Computed values

| Compound | Symmetry | Case | Method | Result |
|---|---|---|---|---|
| tetragonal Cs2BrClF2 | I4mm | neutral Cl-site vacancy (V(Cl)), 30-atom cell, chemical potentials of the pure elements | SevenNet-0 (machine-learned potential) | formation energy 0.93 eV |
| SnSe5 | C2/m | sheet, 1 layer | HSE12s | VBM depth below vacuum 6.21 eV |
| MnFePd2Ni4 | Pm | Pt substituting for Pd (site 2 of 4), 25% Pt | AM05 | DOS near E_F (about ±0.4 eV) 0.866 states/eV per atom; spin polarisation near the Fermi level -20.45 %; net spin magnetisation per cell 19.17 μ_B; largest single-site spin moment (m_max) 3.509 μ_B |
| cubic IrLaGe | P213 | - | r²SCAN+D3(BJ)-ATM | E_form -0.95 eV per atom |
| orthorhombic Pd2LaMg10 | Fmmm | - | r2SCAN | DOS near E_F (about ±0.4 eV) 0.495 states/eV per atom |
| FrScSe2 | P63/mmc | (11-20) surface, 6.0 Å film | PET-MAD-S 1.6 (machine-learned potential) | γ_surf 0.42 J/m2 |
| Rb3SbF6 | R3 | Hf substituting for Sb, 1 in 4 | PET-OMat-S (machine-learned potential) | substitutional energy -6.00 eV |
| Ca2Au3Zn6 | P31m | neutral Au vacancy, 33-atom cell, from the pure elements | MACE-MPA-0 (machine-learned potential) | formation energy 1.27 eV |